DFT results

NbWSe2Te2 [P3m1] / rVV10 / stiffness matrix element C33 55.51 GPa / stiffness matrix element C44 12.38 GPa / ν<sub>H</sub> 0.258